Simulation summary

With HSE06, we obtain for a regular near-interface Ge–Ge bond in GeO2/Ge(001) model 2 (0.0 Å into the Ge from interface 1, total charge 0, reaction: Ge-Ge + HF → Ge-F + H-Ge) (remark: one path at one site in one model; may include a change elsewhere in the stack; the products have a lower arrangement; not checked against measurements) an EFS relative to neutral site + HF(g) of 0.67 eV.
With optB88-vdW//rev-vdW-DF2, we obtain for the bond scission of adsorbed AlF3 that gives AlF2* and F* on platinum (111) (remark: this method puts whole depositions too far uphill) a reaction energy relative to isolated adsorbed species, without coadsorbate interactions of 1.22 eV.
With HSE06 ΔSCF on r2SCAN geometries, we obtain for a Mg substitutional on Si adjacent to a Si-on-N antisite in β-N4Si3 [P6_3/m] (charge -1, on the N site with 3 Si at 1.73 Å, atom: Si with 2 N at 2.11 to 2.71 Å, 2 Si at 2.18 to 2.19 Å and 1 Mg at 2.50 Å, part of the defect) (remark: such values missed their lab check; the frozen core may make Si's shifts 10 to 20% too large) a Si 2p BE shift vs. pristine crystal of -4.21 eV.
With ωB97M-V/SMD//B3LYP-D4 with no outer waters, we obtain for the aqueous conversion of [Cu(H2O2)(O2)(H2O)4]⁺ (octahedral, triplet, ligand bound by 1 O and 1 OH, protonated at O and coordinated O) to [Cu(H2O2)(O2)(H2O)3]⁺ (square pyramidal, triplet, ligand bound by 1 O and 1 OH, protonated at O and coordinated O) (balanced by liquid water; ligand, in any protonation state: peroxide) (remark: not checked against measurements; a ligand is largely a radical, so the oxidation state is only formal) a standard Gibbs free energy change at 25 °C of 6.5 kJ mol⁻¹.
With r2SCAN+rVV10//rev-vdW-DF2, we obtain for the reaction CH3CH2I* → C2H5* + I* on Rh(111) precovered with 9.9 F per nm² (1.01 nm² cell) (remark: the same calculation in rev-vdW-DF2 missed its lab check on clean surfaces' barriers; any barrier to entering the layer is left out; the slab's lower magnetic state isn't used) an Ea,app (from the gas-phase reactant) of -1.42 eV.
With PBEsol on HSE06 geometries, we obtain for a Zr substitutional on La adjacent to the O vacancy in hexagonal La2O3 [P-3m1] (charge +2, spin 1/2, on the O site with 4 La at a mean 2.39 Å, about C3v symmetry, nucleus: La with 7 O at 2.35 to 2.79 Å, 3.72 Å from the atom with the most spin) (remark: hardly checked against measurements for such a metal; the orbital term is left out, and may be large; the isotropic part lacks core polarization) an isotropic part of the ¹³⁹La hyperfine tensor of 46.0 MHz and an anisotropic ¹³⁹La hyperfine coupling constant b (A∥ = a + 2b) of 3.57 MHz.
Calculations on an O atom (bonded to 1 In and 2 Ga; 3.80 Å from the defect) at interstitial H (charge +1; as a hydroxyl; nearest metals Ga at 2.4 Å, Ga at 2.6 Å, In at 2.6 Å, Zn at 2.8 Å and In at 3.3 Å) in amorphous In-Ga-Zn-O (In:Ga:Zn = 1:4:1) with HSE06 on r2SCAN geometries (remark: such values missed their lab check; a learned potential made the glass; includes a lasting rearrangement of the glass) yield a ¹⁷O quadrupolar coupling constant C_Q of 5.16 MHz.
Calculations on gaseous Si(NEt2)2 (name: bis(diethylamido)silicon) with G0W0@ωB97X-D3(BJ)//ωB97X-D3(BJ) yield an ionization energy of occupied level 19, counted from the highest, degenerate levels grouped of 19.2 eV.
With rev-vdW-DF2, we obtain for the band of the bend of CH bonded to two C and Ru (mixed with the C-C stretch of CH bonded to two C and Ru; the highest in wavenumber of 6 such; 2 modes per cell) at the reacting site after the step RuCp2 → Ru(C5H5)* + C5H5* on Ir(111) surface with a (2×2) overlayer of O in fcc hollows at 0.25 ML coverage (1.0 nm² supercell) (remark: not checked against measurements; the product may have lower forms) an IIR per cell (E ⊥ surface) of 0.2 km/mol.
With r2SCAN, we obtain for an O atom (bonded to 1 In and 2 Ga; 2.76 Å from the defect) at an O vacancy (charge +2; the missing O was bonded to 2 In and 1 Ga; nearest metals Ga at 2.0 Å, In at 2.3 Å, In at 2.5 Å, Ga at 2.7 Å and In at 3.0 Å) in non-crystalline In-Ga oxide of metal composition In:Ga = 2:1 (remark: not checked against measurements; a learned potential made the glass; without the cell's charged background, about 0.2 eV higher per unit of positive charge; with the core hole its sign may differ) an O 1s BE shift (initial state only) vs. mean O BE of the defect-free film of -0.39 eV and an initial-state O 1s core-level binding energy shift relative to the same atom in the defect-free structure of 0.07 eV.
With r2SCAN on HSE06 geometries, we obtain for Mg on Zr's site next to Si on Zr's site in monoclinic ZrO2 [P21/c] (charge -1, spin 1/2, about C1 symmetry, nucleus: O with 3 Zr at 2.09 to 2.17 Å, 2.71 Å from the atom with the most spin) (remark: this charge is never the stable one; in a test radical the isotropic part was over 25% off the all-electron value) a ¹⁷O isotropic hyperfine coupling constant of -10.0 MHz and an anisotropic ¹⁷O hyperfine coupling constant b (A∥ = a + 2b) of -8.04 MHz.
With r2SCAN+rVV10, we obtain for the reaction SiH2Cl2(g) → SiHCl2* + H* (dissociative adsorption; SiHCl2 goes to the Sn atom and H to the Ge atom) at the two atoms of one dimer (bare Ge and bare Sn) on otherwise H-covered Ge(001)-2×1 (2.56 nm² cell) (remark: this method missed its lab check on barriers; one fragment hasn't reached its own site; the saddle may be that of another motion) an activation barrier from an intermediate of 0.56 eV, an apparent activation energy (TS relative to the separated reactants) of 0.04 eV and an overall energy barrier (largest rise from any state to a later one) of 0.56 eV.
With optB88-vdW//rev-vdW-DF2, we obtain for Pt(CH3)3Cp adsorbed on Si-terminated PtSi(011) (axes b < a < c) precovered with 17.7 Pt per nm² (1.58 nm² surface supercell) (remark: the same calculation in rev-vdW-DF2 missed its lab check on clean surfaces; it binds differently on the clean surface) an adsorption energy difference from the bare surface (positive if weaker) of -1.14 eV.
With r2SCAN+rVV10, we obtain for Al on Se's site in free-standing monolayer InSe (remark: a lower bound, as the guest's own compounds aren't counted; not checked against measurements) a neutral defect formation energy (In-rich, Al from fcc Al) of 2.34 eV and a neutral defect formation energy (Se-rich, Al from fcc Al) of 3.54 eV.
With r2SCAN on r2SCAN+rVV10 geometries, we obtain for 2H-MoTe2 (P63/mmc) with As on 1.56% of the Te sites (4.1×10²⁰ cm⁻³) (bulk layered crystal, periodic array of neutral dopants, at the undoped r2SCAN+rVV10 lattice) (remark: the same calculation in HSE06 missed its lab check) a rigid-band optical mass change on switching on spin-orbit coupling (undoped host at the same hole concentration) of -12 %.
Calculations on a P substitutional on N adjacent to Be in an interstitial position in wurtzite GaN (charge +1, spin 1/2, about Cs symmetry, nucleus: Ga with 4 N at 1.94 to 2.09 Å and 1 Be at 2.40 Å, 2.4 Å from the atom with the most spin, mean of 2 alike) with HSE06 (remark: this charge is never the stable one; the isotropic part lacks core polarization) yield a gallium-69 contact hyperfine constant of 11.9 MHz and a Ga-69 dipolar hyperfine constant A_dip (A∥ = A_iso + 2A_dip) of 17.1 MHz.
With ωB97M-V/SMD//B3LYP-D4 with no outer waters, we obtain for the aqueous conversion of [Ce(C4H5O6)(H2O)6]²⁺ (square antiprismatic, doublet, ligand bound by 1 alcohol OH and 1 carboxyl O, protonated at alcohol O, carboxyl O and coordinated alcohol O) to [Ce(C4H5O6)(H2O)6]²⁺ (capped square antiprismatic, doublet, ligand bound by 2 alcohol OH and 1 carboxyl O, protonated at carboxyl O and coordinated alcohol O ×2) (ligand, in any protonation state: L-tartrate) (remark: not checked against measurements) a standard Gibbs free energy change at 25 °C of 2.0 kJ mol⁻¹.
With r2SCAN-D4//ωB97X-D3(BJ), we obtain for the gas-phase dissociative electron attachment e⁻ + NbCl5(OMe2) → NbCl5⁻ + Me2O (remark: not checked against measurements) an Eth (thermochemical, 0 K) of -2.24 eV.
With harmonic transition-state theory on rev-vdW-DF2, we obtain for CH3C(C)CH3* → CH3C(C)CH2* + H* on D0₂₃-ZrAl3(110), Al-terminated (remark: this method missed its lab check on barriers) a log10 of the forward rate constant in s⁻¹ at 200 °C of 0.6, a log10 of the forward rate constant in s⁻¹ at 300 °C of 2.7, a log10 of the forward rate constant in s⁻¹ at 400 °C of 4.2 and a log10 of the reverse reaction rate per site in s⁻¹ at unit coverages and 300 °C of 3.8.
Calculations on the Se knock-on in Se2W (2H phase, W coordination 3, 150 atoms, 0 K, r2SCAN+rVV10 a and c, recoil ~3° from the direction of one bond, toward the neighbour, 3° from the nearest bond, polar angle 46° from c, impact parameter 0.1 Å relative to the W atom 2.5 Å ahead, one trajectory, recoil energy 35.7 eV) with r2SCAN molecular dynamics yield a time of maximum E_pot of 130.8 fs, a recoil atom displacement at peak potential energy of 2.36 Å, a minimum Se–Se pair separation r_min attained in the simulation box of 1.98 Å, a minimum Se–W pair separation r_min attained in the simulation box of 1.53 Å and a minimum W–W pair separation r_min attained in the simulation box of 2.23 Å.
Calculations on the recoil ejection of AlF2 from the surface of fluorinated α-Al2O3(0001) slab, 5.1 F nm⁻² terminal and 5.1 F nm⁻² bridging (AlF2 with its shared ligands kicked outward normal to the surface, its Al bonded to 2 surface O atoms and its F atoms making 2 bonds to surface Al, Al 1.61 Å under the uppermost atom, 1.37 nm², 0 K) with r2SCAN molecular dynamics (remark: not checked against measurements) yield an outward E_kin of AlF2 after escape (estimate for 14.82 eV recoil) of 0.23 eV and an outward E_kin of AlF2 after escape (estimate for 15.64 eV recoil) of 1.26 eV.
Calculations on the gas-phase silylation Co(EtCp)2 + SiH4 → Co(EtCp)(SiH3) + EtCpH (EtCpH: 1-ethylcyclopentadiene) with ωB97X-D3(BJ) yield a Co–C bond distance (reacting bond, first reactant) of 2.08 Å, a first-reactant Mayer bond order for the Co–C bond that undergoes reaction of 2.16, a Hirshfeld charge of Co in the first reactant of 0.11 e, a length of the reacting H–Si bond in the second reactant of 1.48 Å and a H-Si Mayer BO (reacting bond, reactant 2) of 0.96.
With HISS, we obtain for V_OH defect (one H inside an O vacancy) in a-Al-Sn-Zn-O with Al:Sn:Zn = 1:2:4 (remark: a learned potential made the glass; not checked against measurements) a site-to-site variation (standard deviation) of the reaction energy per H, vacancy (q = 0) filled from H2 gas to give the filled vacancy (q = +1), Fermi level at CBM of 0.47 eV and a site-to-site variation (standard deviation) of the reaction energy per H, vacancy (q = +2) filled from H2 gas to give the filled vacancy (q = +1), Fermi level at CBM of 0.31 eV.
Calculations on an isolated Mo adatom at the B-type step (triangular microfacet) on Mg(0001) with r2SCAN+rVV10 (remark: this method missed its lab check on metal adatoms; functionals disagree on its spin; one such structure, met by chance) yield an adsorption energy of the atom from vacuum, after it has incorporated into or reconstructed the surface of -3.493 eV.
With transition-state theory on r2SCAN+rVV10, we obtain for a single Ir adatom at a square-microfacet (A-type) step on the Os(0001) surface (remark: this method missed its lab check on barriers) a step-edge diffusion hop rate per path along the lower side of the step at 25 °C of 2.2e-13 s⁻¹, a step-edge diffusion hop rate per path along the lower side of the step at 100 °C of 2.8e-08 s⁻¹, a step-edge diffusion hop rate per path along the lower side of the step at 250 °C of 0.018 s⁻¹ and a step-edge diffusion hop rate per path along the lower side of the step at 400 °C of 30 s⁻¹.
Calculations on a C atom (bonded to 2 H and 2 C; one of 2 alike) of intact adsorbed Ru(EtCp)2 on F/a-HfO2 at 6.7 F atoms nm⁻² (0.84 nm⁻² coverage) with r2SCAN on r2SCAN+rVV10 geometries (remark: one small patch, and a learned potential made the glass; the surface is metastable, as it has a lower form) yield a ground-state partial charge on C from Bader analysis of 0.10 e, a Bader charge on C in the core-hole state, including the charge of the hole of -1.09 e, a Bader electron gain ΔN of the adsorbate in response to core ionization (overestimates the transferred charge) of 0.06 and a range (max − min) of C 1s shifts over like atoms in the initial-state approximation of 0.29 eV.
Calculations on Cr on Al's site in luzonite Ga3AlAs4 [P-43m] (an ordered alloy) with DD-RSH-CAM (remark: this method missed its lab check on levels) yield a ZPL (e⁻ capture at q = 0) of 1.37 eV, a reorganization energy for electron capture by the q = 0 defect of 0.17 eV, a mean phonon energy Eph for capture of an electron by the 0 charge state of 23 meV, a lower bound on the HR factor for electron capture at charge 0 of 7.4, a classical barrier for electron capture by multiphonon emission at a center of charge 0 of 2.08 eV and an emission peak energy for radiative electron capture in charge state 0 of 1.20 eV.
Calculations on Pt in an interstitial position in fluorite CaF2 with r2SCAN yield a Q_Bader(Pt), q = +1 of 0.60 e, a Q_Bader(Pt), q = 0 of -0.03 e and a Q_Bader(Pt), q = -2 of -1.25 e.
With r2SCAN on HSE06 geometries, we obtain for a Be substitutional on Si in 4H-CSi (4H polytype, charge 0, spin 1, on the hexagonal site of Si, about Cs symmetry, nucleus: C with 3 Si at 1.87 Å and 1 Be at 2.07 Å, with the most spin, mean of 2 alike) a Voronoi spin population of the atom of 0.379 electrons.
Calculations on Sn_In near the a-Al2O3/a-In3GaZn2O8 interface (site in the amorphous In3GaZn2O8 film, 6.6 Å off interface 1, CN = 6 (O)) with HSE06 (remark: one site in one model; shallow levels aren't counted) yield a stable charge state across the a-In3GaZn2O8 band gap of 1 e.
With r2SCAN, we obtain for a Zn atom (bonded to 4 O; 3.11 Å from the defect) at an O vacancy (charge +2; the missing O was bonded to 2 Ga and 1 Zn; nearest metals Zn at 1.5 Å, Ga at 2.1 Å, Ga at 2.9 Å, Zn at 3.1 Å and Ga at 3.3 Å) in amorphous Ga-Zn oxide (Ga:Zn = 1:1) (remark: such values missed their lab check; a learned potential made the glass; includes a lasting rearrangement of the glass) a ⁶⁷Zn C_Q of 18.8 MHz and an asymmetry ηQ of the quadrupole coupling tensor of 0.02.
With r2SCAN, we obtain for a Ga atom (with a share of the trapped electrons; neighbours O at 1.87, 1.91 and 1.98 Å; nearest metal In at 2.68 Å; 1.53 Å from the defect) at an O vacancy (charge 0; the missing O was bonded to 2 In, 1 Ga and 1 Zn; nearest metals Ga at 1.5 Å, In at 2.1 Å, In at 2.6 Å, Zn at 2.9 Å and Zn at 3.0 Å) in amorphous In-Ga-Zn-O (In:Ga:Zn = 3:2:1) (remark: a learned potential made the glass) a change in atomic-sphere s occupancy Δns (same atom, with the defect minus without) of 0.15.